{"formula": "hydroxylated α-Al2O3(0001), with 15.3 bridging OH per nm²", "case": "band of the O-H stretch of hydrogen-bonded OH bonded to two Al (the higher in wavenumber of 2 such; 2 modes per cell) at the reacting site after the step O-H* + O-MoF5* → (O)2MoF4* + HF (earlier: MoF6 binds at O-H and loses F as HF), 1.4 nm² cell", "xc": "PBEsol", "remark": "not checked against measurements; the product may have lower forms", "IR intensity per cell with the field normal to the surface [km/mol]": 69}
{"formula": "Si–Br bond cleavage in SiH3-Br by HF in aqueous solution", "case": "with 3 extra explicit water molecules and 1 M etchant, via an associative route", "xc": "ωB97M-V/SMD//B3LYP-D4", "remark": "this method missed its lab check", "G_rel of the reactant complex (RC) at 25 °C, with the infinitely separated reactants set to zero [kJ/mol]": 23.7, "free energy of activation from the separated reactants to the first transition state at 25 °C (Si–F bond formation with 2 hydrogen transfers) [kJ/mol]": 25.8, "ΔG of the adduct intermediate with respect to the separate reactants at 25 °C [kJ/mol]": -7.8, "ΔG of the product complex vs. separated reactants (25 °C) [kJ/mol]": -27.8}
{"formula": "β-silicon nitride", "case": "V_N–C_Si complex, charge +3, on the N site with 3 Si at 1.73 Å, atom: C with 3 N at 1.38 to 1.40 Å, part of the defect", "xc": "r²SCAN ΔSCF", "remark": "such values missed their lab check", "initial-state component of the C 1s XPS chemical shift, referenced to carbon substituting for silicon in the 0 charge state [eV]": 0.95}
{"formula": "half-Heusler MgAuSn", "xc": "PBEsol", "cell parameter a [Å]": 6.420, "experiment": "a = 6.41 Å (filled zinc blende type)"}
{"formula": "one Hf atom on free-standing monolayer h-BN with a divacancy", "xc": "HSE06+rVV10 on r²SCAN+rVV10 geometries", "remark": "the same calculation in r2SCAN+rVV10 missed its lab check", "E_sheet + E_free atom − E_sheet+atom at the most stable site [eV]": 9.77, "saddle-point energy for passing through, measured from the free-atom limit [eV]": -8.64, "energy change from an adatom on the pristine sheet to the most stable site [eV]": -8.99, "energy relative to an adatom on the pristine sheet at the transition state for passing through [eV]": -7.86}
{"formula": "gas-phase dissociative ionization e⁻ + Ru(Me-amd)2(CO) → Ru(Me-amd)2 + CO⁺ + 2 e⁻", "case": "Me-amd: N,N'-dimethylacetamidinato", "xc": "r²SCAN-D4//ωB97X-D3(BJ)", "remark": "not checked against measurements", "reaction threshold energy from thermochemistry at 0 K [eV]": 15.97}
{"formula": "amorphous WO3 with 4.1 OH per nm² (a model of tungsten's native oxide)", "case": "Mo(C6H6)2 adsorbed, 1.46 nm² cell", "xc": "transition-state theory on optB88-vdW//r²SCAN+rVV10", "remark": "not checked against measurements; a structure isn't fully relaxed; an electron probably moves on adsorption; may be too low, as electrons probably enter the slab's coarsely sampled conduction band; one patch of a glass that a learned potential made; the adsorbed molecule is an ion", "Arrhenius activation energy of molecular desorption at 250 °C [eV]": 1.42, "log10(k_des/s⁻¹) for molecular desorption at 150 °C": -0.4, "log10(k_des/s⁻¹) for molecular desorption at 250 °C": 2.9, "log10(k_des/s⁻¹) for molecular desorption at 350 °C": 5.0, "log10(k_des/s⁻¹) for molecular desorption at 450 °C": 6.6}
{"formula": "pristine Ru(0001)", "case": "band of the scissor of CH2 bonded to C and three Ru (one mode per cell) at the reacting site before the step Et* + H* → C2H6 (earlier: C2H6 dissociates at a bond to H), supercell cross-section 1.0 nm²", "xc": "r²SCAN+rVV10", "remark": "such values missed their lab check in r2SCAN+rVV10", "harmonic frequency [1/cm]": 1178, "harmonic wavenumber ν̃ of the deuterated analogue (D instead of H) [1/cm]": 833}
{"formula": "rutile tin dioxide", "sg": "P42/mnm, #136", "case": "Nb_Sn center", "xc": "r2SCAN", "Bader charge of the Nb atom in charge state +1 [e]": 2.95}
{"formula": "zinc-blende indium phosphide", "case": "Sn_P center, defects of charge -1 at 1 × 10²⁰ cm⁻³, no scattering by free electrons or holes", "xc": "HSE06 (partly with r²SCAN force constants) + T-matrix and Boltzmann transport", "remark": "the same calculation in r2SCAN missed its lab check on dopants that give free carriers; the defect's scattering is probably a little low", "suppression of the phonon thermal conductivity at 300 K [%]": 60, "excess thermal resistivity at 300 K [m K/kW]": 21}
{"formula": "gas-phase protolysis Ir(acac)(CO)2 + H2O2 → Ir(OOH)(CO)2 + Hacac", "case": "Hacac: acetylacetone (enol), acac: acetylacetonate", "xc": "PBE0-D3(BJ)//ωB97X-D3(BJ)", "remark": "the same calculation in ωB97M-V missed its lab check on activation energies; the saddle lies below the separated products; part of the path wasn't followed, so the barrier may be higher", "enthalpy of the singlet transition state relative to the separated reactants at 298 K [kJ/mol]": 34.5}
{"formula": "cleavage of the PO(OH)2–H bond in gas-phase H3PO3", "case": "parent molecule: phosphonic acid", "xc": "PBE0-D3(BJ)//ωB97X-D3(BJ)", "remark": "not checked against measurements", "bond strength (BDE, 0 K) [eV]": 3.76}